Simulation summary

vdW-DF3-opt2 gives hexagonal Al2PtHf6 in P-62m a theoretical band gap of 0.0 eV.

DFT-PBEsol predicts that orthorhombic Pt2Mo in Immm (uniaxial strain ε = -1% along [010]) has a theoretical band gap of 0.0 eV.

hybrid DFT (HSE06) predicts that Nb4InGa in C2/m has a theoretical band gap of 0.0 eV.

optB88-vdW gives VMnIrNi in Pmmm (-2% uniaxial strain along [100]) (remark: doubtful) a theoretical band gap of 0.0 eV.

Measurements on Cd0.75Hg0.25Te (alloy, F-43m) find an optical gap of 1.03 eV (film, electrodeposited, annealed at 300 C, optical absorption). r²SCANh predicts that Cd3HgTe4 in Amm2 has a theoretical band gap of 1.2 eV.

DFT (LDA) predicts that rhombohedral SnPb3S4 in R-3m (remark: doubtful: the gap is so narrow that the bands may be crossed or inverted) has a theoretical band gap of 0.1 eV.

HISS gives monoclinic SnVS3Se in Pm a theoretical band gap of 0.0 eV.

DFT-PBEsol gives In2GaP2As in P3m1 a theoretical band gap of 0.0 eV.

optPBE-vdW gives Al2In2N2PAs in Cm a theoretical band gap of 0.0 eV.

TM predicts that orthorhombic ZrMoHfCN2 in Cmcm (P = 4 GPa) has a theoretical band gap of 0.0 eV.

In the lab, unstrained BN (hexagonal, P63/mmc) shows a band gap of 6.0 eV (direct). DFT (LDA) predicts that h-BN in P63/mmc (+4.5% shear, axes [11-20] and [1-100]) has a theoretical band gap of 3.8 eV.

evGW0@r²SCAN gives monoclinic Sn2SrBaS4 in P2/m (keeping the BaSrSn2Se4 lattice) a theoretical band gap of 2.0 eV.

DFT-PBEsol gives CaZn2GaSi in I4mm (on the lattice of SrZn2GaSi) a theoretical band gap of 0.0 eV.

LDA+U gives tetragonal Zn4HgSTe4 in I-4 a theoretical band gap of 1.1 eV.

DFT (r2SCAN) gives orthorhombic VWNbC3 in Amm2 a theoretical band gap of 0.0 eV.

DD-RSH-CAM predicts that LaTaO4 in Cmc21 (+3% biaxial strain in the (100) plane) has a theoretical band gap of 6.3 eV.

TM gives MgAgP in P4/nmm a theoretical band gap of 0.0 eV.

When unstrained SnHgCu2Se4 (tetragonal, I-42m) is measured, the band gap is 0.17 eV. DFT-PBEsol predicts that stannite SnHgCu2Se4 (uniaxial strain ε = +0.5% along [110]) has a theoretical band gap of 0.0 eV.

In the lab, CaSi2 (Cc type, tetragonal) at ambient pressure shows a band gap of 0 eV (a metal, no gap). HISS gives AlB2-type CaSi2 (P = 2.5 GPa) a theoretical band gap of 0.0 eV.

As measured, unstrained SiO2 (phase not stated) has a band gap of 9.0 eV (indirect). GW (G0W0@HSE06) gives monoclinic SiO2 in C2 (-2.4% (010) biaxial strain) a theoretical band gap of 9.3 eV.

HLE17 predicts that orthorhombic HgLiFrTeSe in C2221 has a theoretical band gap of 1.3 eV.

hybrid DFT (HSE06) gives HfInS2 in R-3m a theoretical band gap of 0.0 eV.

DFT (LDA) gives trigonal SnHfS2Te2 in P3m1 ([11-20] axis strained by +3%, remaining dimensions unchanged) a theoretical band gap of 0.0 eV.

hybrid DFT (HSE06) gives monoclinic Sn2CdBaSe4 in C2/m a theoretical band gap of 1.6 eV.

SG4 gives CsPbCl3 in I4/mcm a theoretical band gap of 2.1 eV.

HISS gives tetragonal Co4Ru2ScZrC2 in I4/mmm a theoretical band gap of 0.0 eV.

DFT-PBEsol predicts that tetragonal MnV3 in P4/mmm has a theoretical band gap of 0.0 eV.

DSH predicts that trigonal Li2H6PtO6 in P-3 has a theoretical band gap of 6.7 eV.

hybrid DFT (HSE06) gives LaPtNiGa in R3m a theoretical band gap of 0.0 eV.

hybrid DFT (HSE06) predicts that cubic TaGe in Fm-3m has a theoretical band gap of 0.0 eV.

HISS+SOC gives cubic InAuPdTi in F-43m (keeping the TiPdCuIn lattice) a theoretical band gap of 0.0 eV.

optB86b-vdW gives Sb2S2Te in R-3m (-0.75% biaxial strain in the (0001) plane) a theoretical band gap of 0.7 eV.